Computed values

| Compound | Space group | Functional | Remark | Average electron effective mass [mₑ] |
|---|---|---|---|---|
| ordered Mg0.5Zn1.5GeO4 | R-3m | HLE16 | - | 0.33 |
| Cs2CdCl2Br2 | I4/mmm | WC | - | 0.47 |
| H5NBr2 | Imm2 | vdW-DF3-opt1 | - | 0.36 |
| Na2In3BrCl4 | C2/m | r2SCAN meta-GGA | doubtful | 0.40 |
| NaLaHfO4 | P4/nmm | r²SCAN+D3(BJ) | - | 1.00 |
| ordered In0.5Ga0.5YN2 | R3m | DFT-LDA | - | 0.16 |
| MgCd4Te5 | I-4m2 | WC | - | 0.08 |
| Be4SeO3 | P-43m | DFT (PBEsol) | - | 0.42 |